Within RPBE on rescaled r2SCAN geometries, P trapped at a vacancy in W in Pm-3n (the lowest of the inequivalent W sites, vacancies in equilibrium, under 1 bar of P2, if no compound forms) (remark: not checked against measurements) is found to have a log10 of the solubility in P atoms per host atom (100 °C) of -7.9, a log10 of the solubility in P atoms per host atom (400 °C) of -6.1 and a log10 of the solubility in P atoms per host atom (800 °C) of -5.1.
Within PBEsol on rescaled RPBE geometries, the P–vacancy complex in Co in Fm-3m, #225 (1 bar P2 atmosphere, ferromagnetic host with equilibrium vacancy content, ignoring any compound formation) (remark: not checked against measurements; beyond the dilute limit, so only a formal value) is found to have a log10 of the solubility in P atoms per host atom (100 °C) of 27.4, a log10 of the solubility in P atoms per host atom (400 °C) of 13.5 and a log10 of the solubility in P atoms per host atom (800 °C) of 7.1.
Within r2SCAN, phosphorus in an interstitial position in Ru2Al3 in I4/mmm, #139 (in equilibrium with PH3 and H2 at 1 bar each, compound phases excluded) (remark: not checked against measurements) is found to have a log10 of the solubility in P atoms per host atom (100 °C) of -34.6, a log10 of the solubility in P atoms per host atom (400 °C) of -19.2 and a log10 of the solubility in P atoms per host atom (800 °C) of -11.9.
Within PBEsol on rescaled r2SCAN geometries, interstitial P in Mo3Al in Pm-3n (under 1 bar each of PH3 and H2, if no compound forms) (remark: not checked against measurements) is found to have a log10 of the solubility in P atoms per host atom (100 °C) of -53.9, a log10 of the solubility in P atoms per host atom (400 °C) of -29.4 and a log10 of the solubility in P atoms per host atom (800 °C) of -17.9.